First-principles data

According to SevenNet-0 (machine-learned potential), Pt4S3Se5 in Cm (remark: doubtful: it includes the strain energy of another functional's geometry) has a formation energy of -0.34 eV per atom. According to vdW-DF2, Nb<sub>4</sub>GaGe in P4/mcc (remark: doubtful: it includes the strain energy of another functional's geometry) has a formation energy of -0.10 eV per atom. At the DFT (PBEsol) level, Ti<sub>4</sub>In in Immm shows a formation energy of -0.10 eV per atom. According to MACE-MPA-0 (machine-learned potential), Ta3Zr3GaBi2 in P-62m has a formation energy of -0.18 eV per atom. According to hybrid DFT (HSE06), CaMnRhP<sub>2</sub> in I-4m2 (remark: doubtful: it includes the strain energy of another functional's geometry) has a formation energy of -0.64 eV per atom. At the DFT (LDA) level, Ti6In2O in P-3m1 (remark: doubtful: it includes the strain energy of another functional's geometry) shows a formation energy of -0.89 eV per atom. At the r²SCAN+D3(BJ) level, a two-dimensional structure of AgBSe<sub>2</sub> in P-1 (1-layer) shows a formation energy of 0.00 eV per atom. At the rVV10 level, Ni<sub>5</sub>SnSe<sub>2</sub> in I4/mmm shows a formation energy of -0.23 eV per atom. At the SOGGA level, NiTaO<sub>4</sub> in I4<sub>1</sub>md (remark: doubtful: it includes the strain energy of another functional's geometry) shows a formation energy of -1.91 eV per atom. At the DFT (LDA) level, InGa2Al3Sb2P4 in P1 (remark: doubtful: it includes the strain energy of another functional's geometry) shows a formation energy of -0.31 eV per atom. According to DFT (PBEsol), YAgSe<sub>2</sub> in P-42<sub>1</sub>m has a formation energy of -1.23 eV per atom. According to MACE-MPA-0 (machine-learned potential), Cd<sub>3</sub>HgSSe<sub>3</sub> in Amm2 has a formation energy of -0.52 eV per atom. At the DFT (LDA) level, Ca<sub>3</sub>Ni<sub>4</sub>In<sub>4</sub> in I-43m (remark: doubtful: it includes the strain energy of another functional's geometry) shows a formation energy of -0.34 eV per atom. According to DFT (LDA), Sb<sub>4</sub>TeSe<sub>3</sub>Br<sub>4</sub> in P3m1 has a formation energy of -0.55 eV per atom. According to vdW-DF-cx, Ti4Ru in R-3m (remark: doubtful: it includes the strain energy of another functional's geometry) has a formation energy of -0.32 eV per atom. According to DFT (PBEsol), Cs<sub>2</sub>PtF<sub>6</sub> in P-3m1 has a formation energy of -2.18 eV per atom. At the DFT (r2SCAN) level, Pt<sub>4</sub>CuSn in C2/m shows a formation energy of -0.23 eV per atom. At the DFT (r2SCAN) level, HgZn4S4Se in Imm2 shows a formation energy of -0.78 eV per atom. At the DFT (LDA) level, a two-dimensional structure of Sb<sub>2</sub>STe<sub>2</sub> in R-3m (1-layer) shows a formation energy of -0.16 eV per atom. At the PET-MAD-S 1.6 (machine-learned potential) level, AuGa2 in Fm-3m shows a formation energy of -0.24 eV per atom. At the PET-MAD-S 1.6 (machine-learned potential) level, SrScCuSSe<sub>2</sub> in Cmcm shows a formation energy of -1.78 eV per atom. At the hybrid DFT (HSE06) level, SrCl<sub>4</sub> in P-1 shows a formation energy of -1.53 eV per atom. At the DFT (r2SCAN) level, Ca3MgIn in Cmcm shows a formation energy of -0.30 eV per atom. At the DFT (PBEsol) level, Fe<sub>6</sub>InGaB in P-6 shows a formation energy of -0.06 eV per atom. According to r²SCAN+SOC, NaLi<sub>2</sub>Nb<sub>3</sub>Rh<sub>3</sub>In<sub>3</sub> in Imm2 has a formation energy of -0.32 eV per atom. According to DFT (LDA), gamma-Ba<sub>4</sub>Ta<sub>2</sub>O<sub>9</sub> in P6<sub>3</sub>/m (remark: doubtful: it includes the strain energy of another functional's geometry) has a formation energy of -3.33 eV per atom. According to DFT (r2SCAN), Sc<sub>8</sub>Ir<sub>4</sub>ZnIn in C2/m has a formation energy of -0.83 eV per atom. According to hybrid DFT (HSE06), Li<sub>4</sub>IrO<sub>4</sub> in I4/m (remark: not the ground state) has a formation energy of -1.58 eV per atom. At the rSCAN level, TiRuBi<sub>2</sub>O<sub>8</sub> in Amm2 (remark: doubtful: it includes the strain energy of another functional's geometry) shows a formation energy of -1.68 eV per atom. According to SOGGA, NbWMo<sub>2</sub>C<sub>2</sub> in P2<sub>1</sub> (remark: doubtful: it includes the strain energy of another functional's geometry) has a formation energy of -0.30 eV per atom. At the rSCAN level, RbCdSbBr₃Cl₃ in P1 (remark: doubtful: it includes the strain energy of another functional's geometry) shows a formation energy of -1.30 eV per atom. At the r²SCAN+D3(BJ) level, Hg<sub>3</sub>Mg<sub>6</sub>Se<sub>4</sub>S<sub>2</sub>Te<sub>3</sub> in Cm (remark: doubtful: it includes the strain energy of another functional's geometry) shows a formation energy of -0.99 eV per atom.